r²SCAN+rVV10 run on C20H22MnN12O4 [P-1] finished: energy offset ΔE to the next same-spin valence band = 0.21 eV, energy distance to the opposite-spin VBM = 1.27 eV
r²SCAN run on LaPt3Al6 intermetallic [P2_1/m] finished: atomic volume = 18.2 Å^3/atom
r²SCAN+rVV10 run on sodium thallium niobium selenide (Na2TlNbSe4) [Fmm2] finished: electron effective mass along c = 0.78 m_0, conduction-band effective mass along b = 1.1 m_0, effective mass of electrons along the crystallographic a axis = 2.0 m_0
r²SCAN run on calcium yttrium iridium germanide (CaYIr4Ge4) [P4/mmm] (remark: metallic, and in good metals electrons carry most of the heat) finished: K/G = 1.83, compressional wave velocity = 4.79 km s⁻¹, shear wave velocity = 2.69 km s⁻¹, average sound speed v_avg = 2.99 km s⁻¹, Debye characteristic temperature = 342 K, glass limit of κ_lat = 0.83 W/(m K)
r²SCAN run on neodymium cobalt carbide (NdCoC2) [Cc] finished: electric field gradient V_zz at Co = -4.49 ×10²¹ V/m², electric field gradient asymmetry η at the cobalt nucleus = 0.50, modulus of the cobalt nuclear quadrupole coupling e²Qq/h = 45.6 MHz, highest ν_NQR(Co) = 9.53 MHz
r²SCAN with spin–orbit coupling run on MgGe2O5 [C2/c] finished: spin splitting ΔE_VB = 0.00 meV, VB spin-splitting coefficient α = 0.00 eV Å, spin-orbit-induced spin splitting in the conduction band = 0.00 meV, spin-splitting parameter α of the conduction band = 0.00 eV Å
r²SCAN+rVV10 run on Ba3PbBr4F4 [P4mm] finished: 4p-projected electron count per Br site in the occupied bands = 5.7, occupied Br 4p band center relative to the valence band maximum = -0.80 eV, 2p-projected electron count per F site in the occupied bands = 5.8, occupied F 2p band center relative to the valence band maximum = -2.88 eV
r²SCAN+rVV10 run on Sn3Se2S [Immm] finished: elastic constant C44 = 17.2 GPa, elastic constant C55 = 67.2 GPa, elastic constant C66 = 19.2 GPa
r²SCAN run on SrPtSn4 intermetallic [Cmcm] finished: 5d-projected electron count per Pt site in the occupied bands = 9.1, centroid of the occupied Pt 5d PDOS (E_F = 0) = -3.99 eV, 5s-projected electron count per Sn site in the occupied bands = 1.6, centroid of the occupied Sn 5s PDOS (E_F = 0) = -7.23 eV, 5p-projected electron count per Sn site in the occupied bands = 2.7, centroid of the occupied Sn 5p PDOS (E_F = 0) = -3.27 eV
r²SCAN run on Ca2Pd4AuSn3 [P-4m2] finished: interband part of Im ε(ω) at a photon energy of 0.5 eV = 84, interband part of Im ε(ω) at a photon energy of 0.75 eV = 45, interband part of Im ε(ω) at a photon energy of 1 eV = 31, interband part of Im ε(ω) at a photon energy of 1.25 eV = 24, interband part of Im ε(ω) at a photon energy of 1.5 eV = 15, interband part of Im ε(ω) at a photon energy of 2 eV = 8.4
HSE06 run on cesium manganese indium chloride (Cs3Mn2InCl9) [P-3m1] finished: highest Mn on-site moment magnitude within atom-centered spheres = 4.43 Bohr magnetons, highest In on-site moment magnitude within atom-centered spheres = 0.29 Bohr magnetons
r²SCAN run on YScPtAu intermetallic [P4mm] finished: interband part of Im ε(ω) at a photon energy of 0.5 eV = 41, interband part of Im ε(ω) at a photon energy of 0.75 eV = 22, interband part of Im ε(ω) at a photon energy of 1 eV = 12, interband part of Im ε(ω) at a photon energy of 1.25 eV = 8.7, interband part of Im ε(ω) at a photon energy of 1.5 eV = 8.4, interband part of Im ε(ω) at a photon energy of 2 eV = 6.3